DFT results

C11H11NO2 (space group P2_1) was studied in r2SCAN+rVV10, where its elastic constant (C44) equals 7.0 GPa, its elastic constant (C55) equals 11.7 GPa, its elastic constant (C66) equals 8.0 GPa, its elastic constant (C15) equals -3.9 GPa, its elastic constant (C25) equals -2.5 GPa and its elastic constant (C35) equals 1.8 GPa. NbAgZn6 intermetallic (space group P4/mmm) was studied in r2SCAN, where its interband ε2 (0.5 eV) equals 19, its interband ε2 (0.75 eV) equals 25, its interband ε2 (1 eV) equals 26, its interband ε2 (1.25 eV) equals 24, its interband ε2 (1.5 eV) equals 24 and its interband ε2 (2 eV) equals 21. TaNb2Fe8Al (space group P3m1) was studied in r2SCAN, where its net moment equals 1.3 μB/atom. Within r2SCAN+rVV10, HgUBr3 (space group R-3) is found to have a net moment of 0.6 μB/atom. Hf2IrCu intermetallic (space group P4/mmm) was studied in r2SCAN, where its interband ε2 (0.5 eV) equals 35, its interband ε2 (0.75 eV) equals 34, its interband ε2 (1 eV) equals 33, its interband ε2 (1.25 eV) equals 35, its interband ε2 (1.5 eV) equals 28 and its interband ε2 (2 eV) equals 18. Within r2SCAN+rVV10, CsRb2SbSe4 (space group I-4) is found to have an energy of formation of -0.9 eV/atom. V5Cr4Au intermetallic (space group P4/mmm) was studied in r2SCAN, where its electrons per atom (filled shells, V 3d) equals 3.9, its band centre from the Fermi level (filled shells, V 3d) equals -1.62 eV, its electrons per atom (filled shells, Cr 3d) equals 5.2, its band centre from the Fermi level (filled shells, Cr 3d) equals -1.68 eV, its electrons per atom (filled shells, Au 5d) equals 9.6 and its band centre from the Fermi level (filled shells, Au 5d) equals -5.58 eV. magnesium ruthenium phosphide (Mg4Ru5P2) (space group Pbam) was studied in r2SCAN, where its interband ε2 (0.5 eV) equals 27, its interband ε2 (0.75 eV) equals 22, its interband ε2 (1 eV) equals 23, its interband ε2 (1.25 eV) equals 22, its interband ε2 (1.5 eV) equals 17 and its interband ε2 (2 eV) equals 14. Within r2SCAN+U shifted to the HSE06 gap, FeCr2Ti3(PO4)6 (space group P1) is found to have a calculated onset above band gap of 0.01 eV, an onset of direct absorption at 10 per μm of 3.91 eV, a direct absorption at 589 nm of 0.36 per μm and an efficiency of an ideal solar cell 0.5 μm thick by direct absorption of 23.9 %. Within r2SCAN, ordered BaGa2.5Al1.5 (space group P-4m2) is found to have a resistivity times mean free path along worst axis of 66.4 ×10⁻¹⁶ Ω m². NbPd4 intermetallic (space group I4/m) was studied in r2SCAN, where its volume equals 15 Å³/atom. Ni2GeO4 (space group Fd-3m) was studied in r2SCAN+U, where its bulk over shear modulus equals 2.27, its longitudinal sound speed equals 7.39 km/s, its transverse sound speed equals 3.89 km/s, its mean sound speed equals 4.35 km/s, its Debye temperature equals 602 K and its minimum lattice thermal conductivity equals 1.8 W/(m K). Measurements on it find a longitudinal speed of sound of 7.14 km/s (spinel, polycrystal) and a transverse speed of sound of 3.93 km/s (spinel, polycrystal).